Calculated properties

the gas-phase dissociative electron attachment e⁻ + CHBr3 → CHBr2 + Br⁻; r2SCAN-D4//ωB97X-D3(BJ) (remark: not checked against measurements); thermodynamic threshold (T = 0 K): -0.92 eV
gas-phase dissociative ionization e⁻ + SiH2Et → SiHEt⁺ + H + 2 e⁻; B2GP-PLYP-D3(BJ)//ωB97X-D3(BJ) (remark: not checked against measurements); thermodynamic threshold (T = 0 K): 10.87 eV
the gas-phase dissociative ionization e⁻ + MoCpCl(CO) → MoCl(CO)⁺ + Cp + 2 e⁻; ωB97M-V//ωB97X-D3(BJ) (remark: not checked against measurements); thermodynamic threshold (T = 0 K): 11.69 eV
gas-phase DI process e⁻ + InF3(C2H4) → 2e⁻ + InF3⁺ + C2H4; PBE0-D3(BJ)//ωB97X-D3(BJ) (remark: not checked against measurements); thermodynamic threshold (T = 0 K): 13.52 eV
the gas-phase dissociative ionization e⁻ + Rh(dmae) → Rh⁺ + dmae + 2 e⁻, dmae: 2-dimethylaminoethoxo; r2SCAN-D4//ωB97X-D3(BJ) (remark: not checked against measurements; a ground state's spin is unsure; an atom's spin-orbit lowering may be too small); thermodynamic threshold (T = 0 K): 10.77 eV
gas-phase dissociative ionization e⁻ + GaMe2(PH3) → GaMe(PH3)⁺ + CH3 + 2 e⁻; PBE0-D3(BJ)//ωB97X-D3(BJ) (remark: not checked against measurements); thermodynamic threshold (T = 0 K): 8.46 eV
gas-phase ion-pair formation e⁻ + BH(NEtMe) → BH⁻ + NEtMe⁺ (rearranged) + e⁻; B2GP-PLYP-D3(BJ)//ωB97X-D3(BJ) (remark: not checked against measurements); thermodynamic threshold (T = 0 K): 9.74 eV
gas-phase electron-impact dissociative ionization e + BCl2(NCO) → BCl(NCO)⁺ + Cl + 2e; CCSD(T)//ωB97X-D3(BJ) (remark: not checked against measurements); thermodynamic threshold (T = 0 K): 12.01 eV
gas-phase ion-pair formation e⁻ + AlHMeCl → AlMeCl⁺ + H⁻ + e⁻; B2GP-PLYP-D3(BJ)//ωB97X-D3(BJ) (remark: not checked against measurements); thermodynamic threshold (T = 0 K): 9.89 eV
the gas-phase dissociative electron attachment e⁻ + chd → C6H7⁻ (SMILES [CH]1C=CC=CC1) + H, parent molecule: 1,3-cyclohexadiene; B2GP-PLYP-D3(BJ)//ωB97X-D3(BJ) (remark: not checked against measurements); thermodynamic threshold (T = 0 K): 2.60 eV
gas-phase DEA reaction SiF2Br2 + e⁻ → SiFBr2 + F⁻; ωB97M-V//ωB97X-D3(BJ) (remark: not checked against measurements); thermodynamic threshold (T = 0 K): 3.30 eV
gas-phase dissociative ionization e⁻ + Zr(NH2)2(NMe2) → Zr(NH2)(NMe2)⁺ + NH2 + 2 e⁻; PBE0-D3(BJ)//ωB97X-D3(BJ) (remark: not checked against measurements); thermodynamic threshold (T = 0 K): 10.04 eV
formation of the Rh(PF3)⁺/H⁻ ion pair in electron collisions with free RhH(PF3) molecules; PBE0-D3(BJ)//ωB97X-D3(BJ) (remark: not checked against measurements); thermodynamic threshold (T = 0 K): 9.80 eV
gas-phase reaction e + B(SiH3)3 → SiH3⁺ + B(SiH3)2 + 2e; r2SCAN-D4//ωB97X-D3(BJ) (remark: not checked against measurements); thermodynamic threshold (T = 0 K): 11.59 eV
gas-phase electron-impact dissociative ionization e + OsOF2 → OsF2⁺ + O + 2e; CCSD(T)//ωB97X-D3(BJ) (remark: not checked against measurements; some of this molecule's thresholds have a large triples correction); thermodynamic threshold (T = 0 K): 15.43 eV
gas-phase DEA channel RhH(OAc)2 + e⁻ → RhH(OAc) + OAc⁻; B2GP-PLYP-D3(BJ)//ωB97X-D3(BJ) (remark: not checked against measurements); thermodynamic threshold (T = 0 K): 0.98 eV